First-principles data

formula & symmetry & case & functional & formation enthalpy [eV] \\
\hline
HfZrTaS6 & P312 & neutral Ta interstitial, 27-atom cell, from the pure elements & r2SCAN+D3(BJ) & -0.5 \\